Computed values

Q: What does r2SCAN+rVV10 give for 2H-tungsten disulfide [P6₃/mmc, no. 194]?
A: The energy separation between the two highest valence bands is 0.67 eV.

Q: What does r²SCAN give for Sr₃Pd₄Al₄ [Immm, no. 71]?
A: The stiffness coefficient c44 is 21.9 GPa, the stiffness coefficient c55 is 21.6 GPa and the stiffness coefficient c66 is 59.0 GPa.

Task: estimate the r²SCAN result for Ag3Sc3NpS8 [R-3m].
Answer: net magnetic moment μ 0.20 Bohr magnetons per atom

Q: What does r²SCAN give for Y4MnZn [P-1]?
A: The formation energy is -0.07 eV per atom.

Task: estimate the r²SCAN result for La₂Rh₅Zn₂In [P4/mbm, no. 127].
Answer: hyperbolic spectral bandwidth Δ(ħω) 0.00 eV and mean interband ε″ (800–2500 nm) 31

Q: What does r²SCAN give for TiV2O7 [Pa-3]?
A: The stiffness coefficient c11 is 135 GPa, the stiffness coefficient c12 is 34.1 GPa and the stiffness coefficient c44 is 32.2 GPa.

Q: What does r2SCAN+rVV10 shifted to the HSE06 gap give for AgGa4Te7 [Pmn21]?
A: The index of refraction along a at a wavelength of 589 nm is 2.59, the refractive index along the b axis at 589 nm is 3.38 and the c-axis refractive index at 589 nm is 3.47.

In the lab, PuAl3 (phase not stated) shows a formation enthalpy of -180.8 kJ/mol.
Q: What does r²SCAN give for PuAl3 [Pm-3m]?
A: The formation energy is -0.36 eV per atom.

Q: What does r²SCAN give for CaAu8Al2 [C2/m]?
A: The R at λ = 450 nm is 63 %, the R at λ = 550 nm is 69 %, the R at λ = 633 nm is 70 % and the R at λ = 650 nm is 70 %.

Task: estimate the r²SCAN result for La₃Nb₂N₆ [I4/mmm, no. 139].
Answer: interband part of Im ε(ω) at a photon energy of 0.5 eV 0.81, interband part of Im ε(ω) at a photon energy of 0.75 eV 0.60, interband part of Im ε(ω) at a photon energy of 1 eV 2.6, interband part of Im ε(ω) at a photon energy of 1.25 eV 3.3, interband part of Im ε(ω) at a photon energy of 1.5 eV 2.1 and interband part of Im ε(ω) at a photon energy of 2 eV 1.3

Q: What does r2SCAN+rVV10 give for Na₂HgIn₂I₆ [P1̄, no. 2]?
A: The formation energy is -0.79 eV per atom.

Q: What does r2SCAN+rVV10 give for CsRbCa₂Bi₂ [P4mm, no. 99]?
A: The theoretical spin-orbit-corrected direct band-gap energy is 1.18 eV.